Simulation summary

crystal  space group  method  remark  ΔE_mix vs. I4/m K4InBr5 and I4/m K4InCl5 [meV atom⁻¹]
K4InBr2Cl3  C2/m  SCAN+rVV10  doubtful: it includes the strain energy of another functional's geometry  6.540